DFT results

HSE06 run on 3C-silicon carbide, Rh-for-Si substitution, 3C polytype, charge -1, spin 1, about Cs symmetry, nucleus: Si with 4 C at 1.87 to 1.90 Å, 3.08 Å from the atom with the most spin, mean of 2 alike (remark: the ground state is unsure; the isotropic part lacks core polarization) finished: isotropic ²⁹Si hyperfine coupling a = -2.82 MHz, axial ²⁹Si hyperfine coupling b (A∥ = a + 2b) = -0.28 MHz